Q: What does DFT (r2SCAN) give for Nb3V3IrAu [R3]?
A: The energy of formation is -0.27 eV per atom.